Computed values

At the r2SCAN+U level, Li6Mn15O32 (C2/m) shows a net spin moment of 0.66 μB/atom.
At the r2SCAN level, In<sub>2</sub>Ir<sub>2</sub>Mg<sub>3</sub> (R-3m, #166) shows a net spin moment of 0.00 μB/atom.
At the r2SCAN level, FeNi<sub>12</sub>Sn<sub>3</sub> (P4/mmm, #123) (remark: the magnetic order is undecided) shows a net spin moment of 0.38 μB/atom.
According to r2SCAN, Cs3CaEu4Mo8O32 (P1) (remark: the magnetic order is undecided) has a net spin moment of 0.52 μB/atom.
According to PBEsol, AcBi<sub>2</sub>Hg (P4/nmm, #129) has a net spin moment of 0.00 μB/atom.
At the r2SCAN level, hcp Tm (P63/mmc) (remark: 4f moments left out) shows a net spin moment of 0.59 μB/atom. Measurements on it find a saturation moment per atom of 7.14 μB.
At the r2SCAN level, Ag<sub>3</sub>La<sub>2</sub> (Cmcm, #63) (remark: the magnetic order is undecided) shows a net spin moment of 0.04 μB/atom.
At the r2SCAN+rVV10 level, Au<sub>3</sub>In<sub>20</sub>Se<sub>32</sub>V (Cm, #8) (remark: the magnetic order is undecided) shows a net spin moment of 0.05 μB/atom.